clean (100)-oriented tungsten surface, one impact of a neutral 25 eV He atom, incident along the normal, on a line that passes 1.18 Å from W at the top and 1.37 Å from W 1.5 Å below the top, slab at 0 K, depths below the host's highest atom, negative above it by r2SCAN molecular dynamics (remark: one trajectory, not a mean) -> kinetic energy of the substrate at t = 53.3 fs 2.30 eV, kinetic energy of the substrate at t = 94 fs 1.86 eV, kinetic energy of the substrate at t = 136 fs 1.53 eV